Simulation summary

LaFeGa5 (P4/mmm); PET-OMat-S (machine-learned potential) (remark: not the ground state); elastic stiffness coefficient c44: 53.77 GPa; Poisson's ratio (Voigt–Reuss–Hill average): 0.222; polycrystalline longitudinal elastic wave velocity vl: 4.547 km/s; aggregate shear-wave velocity VS: 2.718 km/s; Debye temperature ΘD from the average sound velocity: 335.0 K
ordered Ga0.4Al0.6P0.6As0.4 (Imm2), at 2 GPa; DFT (r2SCAN); a-axis length: 3.894 Å; lattice parameter b: 19.47 Å; unit cell dimension c: 5.505 Å; mass per unit volume: 3.686 g/cm³; mean nearest-neighbour distance: 2.366 Å; shortest Al–X distance (X in the first shell): 2.357 Å
hafnium germanate (Cmmm); mTASK; orientationally averaged effective hole mass (harmonic average): 1.654 mₑ
BaKAuF6 (C2); WC; calculated lowest direct bandgap: 1.710 eV
PtAu2Zn3 (P4/mmm); hybrid DFT (HSE06); softest optical mode frequency at q = 0 (negative if unstable): 45.20 cm⁻¹
Mo2TiSe6 (C2/m); rev-vdW-DF2; calculated band gap Eg: 0.00 eV
K2CdSiS3Te (Cm); DFT (PBEsol); calculated lowest direct bandgap: 1.635 eV
ordered Ge0.625Si0.375 (Cm), +1% isotropic strain within the (010) plane; DFT (r2SCAN); elastic strain energy: 2.557 meV/atom; average in-plane stress (σxx + σyy)/2 (tensile > 0): 1.863 GPa
KCuO (I4/mmm), +1.5% isotropic strain within the (001) plane; DFT (r2SCAN); softest optical mode frequency at q = 0 (negative if unstable): 63.23 cm⁻¹
BaCaZnBi2 (Cmc21), +1.5% biaxial strain in the (001) plane; PET-OMAD-S+D3(BJ) (machine-learned potential); softest optical mode frequency at q = 0 (negative if unstable): 38.89 cm⁻¹
AuTeH (P-1); rVV10; ΔEf: 0.02 eV/atom
MgTiRhTl (F-43m); GW (G0W0@r2SCAN); calculated band gap Eg: 0.78 eV
HgGaAlS3Se (P1); SevenNet-l3i5+D3(BJ) (machine-learned potential); ΔEf: -0.73 eV/atom
BeAu2I3Br (Cm); DFT (r2SCAN) (remark: doubtful: this method may have relaxed the cell to another structure than the given one); CBM effective mass: 0.38 mₑ
ordered Ba0.5Sr0.5CuSi (P-3m1); MACE-MPA-0 (machine-learned potential); modulus of rigidity (Hill average): 26.10 GPa; E_Hill: 65.81 GPa; elastic stiffness coefficient c11: 85.63 GPa; elastic stiffness coefficient c12: 37.12 GPa; elastic stiffness coefficient c13: 23.37 GPa; elastic stiffness coefficient c33: 76.49 GPa
KAuS (Pnma); DFT (PBEsol); average ε∞: 4.453; mean long-wavelength refractive index: 2.110
L12 TiPt3 (Pm-3m), +2% uniaxial strain along [111], other dimensions held; hybrid DFT (HSE06); softest optical mode frequency at q = 0 (negative if unstable): 87.59 cm⁻¹
ordered Cs0.5Li0.5I (P4/nmm), +3% uniaxial deformation along [001], cell otherwise fixed; DFT (r2SCAN) (remark: without LO-TO splitting); highest-frequency Γ mode without LO–TO splitting: 305 cm⁻¹
Sr2TiAlO6 (Fm-3m); hybrid DFT (HSE06); near-Fermi-level density of states (DOS, window half-width ≈ 0.2 eV): 0.340 states/eV per atom
CaPdRuSiGe (C2221); hybrid DFT (HSE06); near-Fermi-level density of states (DOS, window half-width ≈ 0.4 eV): 0.270 states/eV per atom; modulus of rigidity (Hill average): 73.47 GPa; E_Hill: 182.7 GPa; largest normal-mode wavenumber at the simulation cell's Brillouin-zone center: 370.5 cm⁻¹; enthalpy of mixing ΔH_mix from the I-4m2 end members CaPdRuGe2 and CaPdRuSi2: -4.319 meV/atom; Poisson's ratio (Voigt–Reuss–Hill average): 0.243
Ti3Zr (P-6m2), on the lattice of Sc3Zr; DFT (PBEsol); resistivity–mean free path product in the basal plane: 13.45 10⁻¹⁶ Ω m²; ρλ figure of merit for c-axis transport: 27.84 10⁻¹⁶ Ω m²
AsO2 (Im-3m); rev-vdW-DF2; softest optical mode frequency at q = 0 (negative if unstable): 98.58 cm⁻¹
Pt3Al (P-6m2); MACE-MPA-0 (machine-learned potential); volume: 15.3 Å^3/atom
NaYRuH6 (F-43m); DFT (r2SCAN); static k value: 11.8
Zr3SSeTe4 (P3m1), (0001) in-plane biaxial strain of +2%, no out-of-plane cell relaxation; HSE03+SOC; near-Fermi-level density of states (DOS, window half-width ≈ 0.2 eV): 0.110 states/eV per atom
NiAs-type MgTe (P63/mmc), +3% shear strain between [1-100] and [11-20]; DFT (PBEsol); softest optical mode frequency at q = 0 (negative if unstable): 93.55 cm⁻¹; average ε∞: 9.049; mean long-wavelength refractive index: 3.008
Pb5C4Ge (I-4m2); DFT (r2SCAN); mass per unit volume: 9.075 g/cm³; mean nearest-neighbour distance: 2.360 Å; a-axis length: 3.844 Å; unit cell dimension c: 28.65 Å; average first-shell bond length around the Pb site: 2.325 Å
Pt3Rh (Pm-3m), at 6 GPa; WC; near-Fermi-level density of states (DOS, window half-width ≈ 0.2 eV): 1.781 states/eV per atom; average Fermi velocity: 3.223 10⁵ m/s
ordered Al0.5Ga0.5Se (Cm); rVV10; ΔEf: -0.64 eV/atom
Sn5C3Si2 (Cm); hybrid DFT (HSE06) (remark: doubtful: it includes the strain energy of another functional's geometry); ΔEf: 0.70 eV/atom
BSF (Amm2); PBEsol+D3(BJ); volume: 16.7 Å^3/atom
ordered Cs0.25K0.75H (I4/mmm), +2.4% isotropic strain within the (001) plane; DFT (r2SCAN); calculated band gap Eg: 3.01 eV